## vacuum-separated ZrO2 (100) slab containing 8 cation planes and constructed from the tetragonal structure (space group P42/nmc), indices based on a 3.6 × 3.6 × 5.2 Å unit cell, F substituted for 3 O per 37 Å² on each face, 2 F per O removed
r²SCAN+rVV10 results
remark: not checked against measurements; it may have no barrier to the lower form; only metastable
mean bond length of F bound to 2 cations (inside the film): 2.25 Å
mean Bader charge of F bound to 2 cations (inside the film): -0.82 e